Computed values

According to r2SCAN+D3(BJ)-ATM, a neutral Pt-on-Sr antisite in Sr2HfPtO6 in C2/m (30-atom cell, from the pure elements) (remark: doubtful: it includes the strain energy of another functional's geometry) has a formation energy E_f of 8.50 eV.

According to r2SCAN, the (001) face of B-Ta₂O₅ (film thickness 13.4 Å) has a calculated Eg of 3.09 eV. In the lab, bulk Ta2O5 (phase not stated) shows a band gap of 4.1 eV (approximate value).

At the PBEsol level, Ru replacing Co (RuCo) (site 2 of 10) in Co₁₀NiCu intermetallic in P3m1, trigonal (3.33% Ru-doped) shows a mean density of states in a window of roughly ±0.4 eV centred on EF of 1.016 states/eV per atom, a spin polarization ratio near the Fermi energy of -39.93 %, a total spin magnetic moment of the cell of 46.89 Bohr magnetons and a max. atomic spin moment ms of 1.678 Bohr magnetons.

According to r2SCAN+rVV10, a neutral B vacancy in CuB2SnO6 in P-1 (30-atom cell) has a total spin magnetic moment of the cell of 4 Bohr magnetons and a max. atomic spin moment ms of 0.926 Bohr magnetons.